Q: What does r²SCAN give for NiCu$_5$Sb$_2$ [#139]?
A: The formation energy is 0.07 eV/atom.

Q: What does HSE give for Ga$_2$Cu$_6$TiTa$_3$ [#8]?
A: The formation energy is 0.06 eV/atom.